Calculated properties

According to MACE-MPA-0 (machine-learned potential), HfSi<sub>4</sub>Ti<sub>3</sub> in No. 11 (-1.5% uniaxial strain along [100]) has an E(ε) − E(0) of 2.807 meV/atom and a uniaxial normal stress (compression negative) of -3.894 GPa.
According to GFN1-xTB (tight binding), GeSiSn<sub>2</sub> in No. 156 (+3% uniaxial strain along [0001], other dimensions held) has an E(ε) − E(0) of 8.007 meV/atom and a uniaxial normal stress (compression negative) of 2.990 GPa.
According to PBEsol, GeMg<sub>2</sub>N<sub>4</sub>Si in No. 7 (-0.75% biaxial strain in the (010) plane) has an E(ε) − E(0) of 1.283 meV/atom and a mean in-plane normal stress in the tension-positive convention of -2.394 GPa.
According to SevenNet-l3i5+D3(BJ) (machine-learned potential), GeO<sub>4</sub>Si in No. 65 (+2% biaxial strain in the (001) plane) has an E(ε) − E(0) of 9.143 meV/atom and a mean in-plane normal stress in the tension-positive convention of 8.131 GPa.
According to LDA, MgCdGa4O8 in F-43m (-2% biaxial strain in the (001) plane) has an E(ε) − E(0) of 4.946 meV/atom and a mean in-plane normal stress in the tension-positive convention of -3.743 GPa.
At the GFN1-xTB (tight binding) level, Al<sub>2</sub>In<sub>5</sub>N<sub>7</sub> in No. 5 (+1.6% biaxial strain in the (001) plane) shows an E(ε) − E(0) of 3.100 meV/atom and a mean in-plane normal stress in the tension-positive convention of 1.942 GPa.
At the SCAN level, Pb<sub>2</sub>SSe<sub>5</sub>Sn<sub>4</sub> in No. 8 (-1.5% uniaxial strain along [001]) shows an E(ε) − E(0) of 0.633 meV/atom and a uniaxial normal stress (compression negative) of -0.443 GPa.
At the r²SCAN level, Heusler Fe<sub>2</sub>SnTi (-2.4% biaxial strain in the (001) plane, other dimensions held) shows an E(ε) − E(0) of 26.28 meV/atom and a mean in-plane normal stress in the tension-positive convention of -13.33 GPa.
According to PET-MAD-S 1.6 (machine-learned potential), MoW<sub>3</sub> in No. 166 (+2.4% biaxial strain in the (11-20) plane) has an E(ε) − E(0) of 22.29 meV/atom and a mean in-plane normal stress in the tension-positive convention of 9.036 GPa.
According to SevenNet-0 (machine-learned potential), C<sub>3</sub>HfTa<sub>2</sub> in No. 164 (-2.4% biaxial strain in the (0001) plane) has an E(ε) − E(0) of 16.88 meV/atom and a mean in-plane normal stress in the tension-positive convention of -9.703 GPa.
At the PET-OMat-S (machine-learned potential) level, Ni3B in Pnma (+2.4% uniaxial strain along [010], other dimensions held) shows an E(ε) − E(0) of 5.080 meV/atom and a uniaxial normal stress (compression negative) of 6.968 GPa.
According to MACE-MPA-0 (machine-learned potential), CoNi<sub>3</sub>Si<sub>8</sub> in No. 65 (+3% biaxial strain in the (001) plane, other dimensions held) has an E(ε) − E(0) of 25.32 meV/atom and a mean in-plane normal stress in the tension-positive convention of 9.203 GPa.
At the MACE-MPA-0 (machine-learned potential) level, ZnSnO3 in C2/m (-1.5% uniaxial strain along [001]) shows an E(ε) − E(0) of 0.966 meV/atom and a uniaxial normal stress (compression negative) of -1.550 GPa.
At the PBE level, AsGa<sub>4</sub>P<sub>2</sub>Sb in No. 38 (+1.5% uniaxial strain along [100]) shows an E(ε) − E(0) of 1.633 meV/atom and a uniaxial normal stress (compression negative) of 1.477 GPa.
According to r²SCAN, CuSbSr in No. 194 (+1% biaxial strain in the (0001) plane) has an E(ε) − E(0) of 2.097 meV/atom and a mean in-plane normal stress in the tension-positive convention of 1.372 GPa.
According to PBEsol, zincblende BeS (+1.5% uniaxial strain along [001], other dimensions held) has an E(ε) − E(0) of 1.529 meV/atom and a uniaxial normal stress (compression negative) of 2.360 GPa.